Calculated properties

Pb2Mg2As2O8ClF [C2]
functional: mBJ
remark: doubtful
m<sub>h</sub>* (harmonic average over directions): 5.115 m₀

Mg4SnSb [P4/mmm], (101) surface, 15.7 Å film
functional: BEEF-vdW
vacuum work function: 3.11 eV

(010) GaAl<sub>4</sub>P<sub>2</sub>Sb<sub>3</sub> surface [Cm], 6.2 Å thick
functional: r2SCAN+rVV10
remark: doubtful: it includes the strain energy of another functional's geometry
E<sub>surf</sub>: 0.85 J/m^2

(11-20) TiZnGa surface [P-6m2], 12.5 Å thick
functional: r2SCAN+SOC
vacuum work function: 4.68 eV

W<sub>3</sub>Se<sub>2</sub>Te<sub>4</sub> [P-6m2], neutral tungsten vacancy defect (v<sub>W</sub>) (next to 6 Te), 36-site supercell, all Δμ = 0 relative to the elemental phases
functional: r2SCAN+rVV10
formation enthalpy: 2.38 eV

Ca2MgPd4Sb3 [P-4m2]
functional: SG4
density of states within about 0.4 eV of the Fermi energy: 0.478 states/eV per atom

(101) CaMnSb<sub>2</sub> surface [P4/nmm], 7.9 Å thick
functional: hybrid DFT (HSE06)
remark: not the ground state
net magnetic moment μ: 0.85 μ_B/atom

(0001) elemental ruthenium surface [R-3m], 4.3 Å thick
functional: EAM (force field)
E<sub>surf</sub>: 2.90 J/m^2

ordered InTe<sub>0.5</sub>Se<sub>0.5</sub> [P-3m1], ultrathin sheet, 2 layers thick
functional: HSE06+D3(BJ)
electron affinity (EA): 4.37 eV

(110) V<sub>2</sub>NiCu surface [P4/mmm], 5.3 Å thick
functional: DFT-PBEsol
density of states within about 0.2 eV of the Fermi energy: 1.205 states/eV per atom

(100) Pd<sub>2</sub>PtSn<sub>2</sub> surface [Cmc2<sub>1</sub>], 4.3 Å thick
functional: PET-OMat-S (machine-learned potential)
E<sub>surf</sub>: 0.91 J/m^2

Bi<sub>2</sub>Sb<sub>2</sub>S<sub>3</sub>Te<sub>3</sub> [P2/m], ultrathin sheet, 3 layers thick
functional: r2SCAN+D4
electron affinity (EA): 4.85 eV

(110) BaHfWN<sub>4</sub> surface [P2<sub>1</sub>/m], 7.9 Å thick
functional: DFT-PBEsol
electron affinity (EA): 2.04 eV

manganese aluminum [Pm-3m], gold atom occupying a manganese lattice site (Au<sub>Mn</sub>), substitution level 1/16
functional: PBEsol+DMFT
maximum dynamically screened moment of a d shell in the paramagnetic state: 2.770 μB
largest instantaneous d-shell magnetic moment: 3.092 μB

K<sub>2</sub>LaO<sub>6</sub>I [Fm-3m], nitrogen atom occupying an oxygen lattice site (N<sub>O</sub>), x_N = 4.17%
functional: r2SCAN+D3(BJ)
calculated maximum gap around the Fermi energy: 2.050 eV
calculated occupied-unoccupied gap: 0.000 eV

beta-moly disilicide [P6<sub>2</sub>22], arsenic atom occupying a molybdenum lattice site (As<sub>Mo</sub>), substitution level 1/9
functional: hybrid DFT (HSE06)
calculated occupied-unoccupied gap: 0.000 eV

γ-titanium monoaluminide
functional: DFT (r2SCAN)
unit cell dimension a: 2.815 angstrom
c-axis lattice parameter: 4.053 angstrom
lab value: TiAl (tetragonal P4/mmm): a = 2.831, c = 4.067 Å (phase in multiphase Ta-doped Ti-Al alloy, XRD Rietveld refinement)

Al<sub>5</sub>PNAsSb<sub>2</sub> [Cm]
functional: DFT (r2SCAN)
formation energy: -0.44 eV atom⁻¹

CaZn<sub>2</sub>Al<sub>2</sub> [Cmme], silicon atom occupying an aluminum lattice site (Si<sub>Al</sub>) (5-fold site), substitution level 1/12
functional: DFT (LDA)
density of states within about 0.4 eV of the Fermi energy: 0.323 states/eV per atom

(10-11) diniobium trioxide surface [R-3], 12.5 Å thick
functional: r2SCAN+D3(BJ)-ATM
electron affinity (EA): 4.02 eV

Cs2PtHgBr6 [I4/mmm], (100) surface, 15.6 Å film
functional: DFT-PBEsol
electron affinity (EA): 4.73 eV

Pt<sub>5</sub>AlSn [P4/mmm], neutral antisite tin on the platinum sublattice (Sn<sub>Pt</sub>) (11-fold site), 28-atom supercell
functional: DFT (LDA)
density of states within about 0.4 eV of the Fermi energy: 0.269 states/eV per atom

tetragonal zircon bismuth vanadium tetraoxide [I4<sub>1</sub>/amd]
functional: hybrid DFT (HSE06)
calculated maximum gap around the Fermi energy: 3.743 eV
calculated occupied-unoccupied gap: 3.743 eV

NiCu<sub>3</sub>Al<sub>6</sub> [P3m1], neutral copper vacancy defect (v<sub>Cu</sub>) (site 3 of 3), 30-atom supercell
functional: DFT (LDA)
density of states within about 0.4 eV of the Fermi energy: 0.249 states/eV per atom